DFT results

Calculations on ZrGe (space group No. 63) with HSEsol+SOC yield a density of states within about 0.2 eV of the Fermi energy of 0.276 states/eV per atom and a mean Fermi velocity ⟨vF⟩ of 4.347 10⁵ m/s.
With SevenNet-0 (machine-learned potential), we obtain for Fe7Co (space group No. 123) (remark: doubtful: it relaxed to a cell whose proportions differ from the given one's by over 8%) a V/N of 11 Å3/atom.
With HSE06, we obtain for the (110) face of Fr2NaInF6 (space group No. 225) (t_film = 12.7 Å) a calculated Eg of 6.8 eV.
With HSE06, we obtain for the (010) surface of Sr2ZnPBi (space group P21/m) (4.5 Å film) a calculated Eg of 1.6 eV.
Calculations on an Al_Hg center (site 2 of 2) in MgHg2Zn3Te6 (space group No. 156) (1 out of 8) with r2SCAN yield a cell parameter a of 4.462 Å, a unit-cell parameter c of 22.02 Å, an average nearest-neighbor distance at the 4-coordinate dopant site of 2.650 Å and a relative change in mean atomic volume of -0.188 %.
Calculations on Fr2Se3 (space group Cmc21) with HSE06 yield a cell parameter a of 8.250 Å, a cell parameter along the b axis of 11.84 Å, a unit-cell parameter c of 8.655 Å, a calculated density of 5.368 g cm⁻³, a nearest-neighbor distance averaged over all atoms of 2.888 Å and a shortest nearest-neighbor distance of 2.364 Å.
Calculations on Mn2Rh6B (space group No. 225) with PET-OMat-S (machine-learned potential) yield a softest optical mode frequency at q = 0 (negative if unstable) of 56.67 cm-1.
With MACE-MPA-0 (machine-learned potential), we obtain for the (10-10) face of FeCo4Pt (space group No. 191) (t_film = 10.4 Å) a surface energy per unit area of 2.2 J/m2.
With PBEsol, we obtain for the (001) face of TiAl (space group No. 141) (t_film = 10.9 Å) a surface energy per unit area of 1.8 J/m2.
Calculations on a neutral V_Mg center (next to 2 Ag, 9 Mg and 3 Rh) in Mg3RhAg (space group No. 63) (supercell size: 30 atoms, reference: pure elements) with PBEsol yield a defect formation enthalpy ΔHf of 1.8 eV.
With HSE06, we obtain for a Pb_Ru center in Ba3ZrRu2O9 (space group No. 194) (1 out of 4) (remark: doubtful: the cells may be in different spin or electronic states, so their differences needn't come from the stated change) a substitutional energy of 1.1 eV.
Calculations on a Zn_Ga center in Mg2Rh5GaB2 (space group No. 127) (1 out of 4) with PBEsol yield a density of states within about 0.4 eV of the Fermi energy of 0.305 states/eV per atom.
Calculations on Br substituting for I (next to 1 In, 3 K and 2 Na) in K2NaInI4 (space group P2/m) (6.25% Br) with HSE06 yield a calculated max. energy gap near EF of 3.489 eV and a calculated E_gap (HOMO-LUMO) of 3.489 eV.
With PBEsol, we obtain for an As_Sn center (next to 1 Ge, 1 Si and 2 Sn) in SnGe2Si4 (space group No. 1) (1 out of 4) a substitutional energy of -0.1 eV.
Calculations on K6ZnCdH10 (space group No. 121) with PBEsol yield a formation energy of -0.2 eV/atom.
Calculations on a Hf_Lu center in Lu2MnSe4 (space group No. 141) (1 out of 8) with r2SCAN (remark: doubtful: it includes the strain energy of another functional's geometry) yield a substitutional energy of 2.1 eV.
Calculations on YNbSi (space group No. 129) with PET-OMat-S (machine-learned potential) yield an elastic tensor component C11 of 107.1 GPa, an elastic tensor component C12 of 111.9 GPa, an elastic tensor component C13 of 64.87 GPa, an elastic tensor component C33 of 160.1 GPa and an elastic tensor component C44 of 56.30 GPa.
With PBEsol, we obtain for a neutral V interstitial in TlGeVCl6 (space group P312) (27-atom cell) a calculated max. energy gap near EF of 0.441 eV and a calculated E_gap (HOMO-LUMO) of 0.000 eV.
With PBEsol, we obtain for the (001) face of K2Pd3Te4 (space group No. 69) (t_film = 20.2 Å) a calculated direct band gap of 0.372 eV.
Calculations on an Al_Ni center in Ni3Si (space group No. 221) (1 out of 24) with OFR2 yield a density of states within about 0.4 eV of the Fermi energy of 0.504 states/eV per atom.
With MS-B86bl, we obtain for MgHg2Te3 (space group Cc) a hole effective mass mh* harmonically averaged over directions of 0.121 m_0.
With PBEsol, we obtain for the (110) face of NiCuZnAl (space group No. 216) (t_film = 4.1 Å) a density of states within about 0.2 eV of the Fermi energy of 0.602 states/eV per atom.
With HSE06, we obtain for the (110) face of BeZnS2 (space group No. 122) (t_film = 7.2 Å) a conduction band minimum below the vacuum level of 2.7 eV.
Calculations on Pb2AuI7 (space group P-1) with PET-OMAD-S (machine-learned potential) (remark: without LO-TO splitting) yield a highest optical phonon frequency at Γ of 187 cm-1.
With GLLB-SC, we obtain for Zn4TeSe3 (space group R-3m) a me* of 0.21 m_0.
Calculations on the (100) face of IrGe (space group No. 62) (t_film = 13.9 Å) with r2SCAN yield a density of states within about 0.2 eV of the Fermi energy of 0.507 states/eV per atom.
Calculations on a neutral V_La center in MgLaSn (space group No. 129) (supercell size: 24 atoms, reference: pure elements) with optB88-vdW (remark: doubtful: it includes the strain energy of another functional's geometry) yield a defect formation enthalpy ΔHf of 2.1 eV.
Calculations on a Pd_Ni center in PtNiCu3 (space group No. 5) (1 out of 7) with HSE06 yield a density of states within about 0.4 eV of the Fermi energy of 0.387 states/eV per atom.
Calculations on a neutral Ti_Hf center in HfTiAl4 (space group No. 216) (supercell size: 48 atoms, reference: pure elements) with PBEsol yield a defect formation enthalpy ΔHf of 0.4 eV.
Calculations on Hf2Zr2TiN5 (space group I4mm) with PBEsol yield a density of states within about 0.2 eV of the Fermi energy of 0.354 states/eV per atom, a Voigt–Reuss–Hill shear modulus of 164.7 GPa, an isotropic Young's modulus in the Voigt–Reuss–Hill (VRH) scheme of 412.0 GPa, an elastic tensor component C11 of 485.7 GPa, an elastic tensor component C12 of 234.3 GPa and an elastic tensor component C13 of 118.7 GPa.
Calculations on the (010) face of Ru3Pt2Ni (space group No. 8) (t_film = 4.1 Å) with HSE03 (remark: doubtful: it includes the strain energy of another functional's geometry) yield a surface energy per unit area of 2.2 J/m2.
With HSE06, we obtain for a Cd_Ag center in AgAl6 (space group No. 166) (1 out of 4) a substitutional energy of 0.4 eV.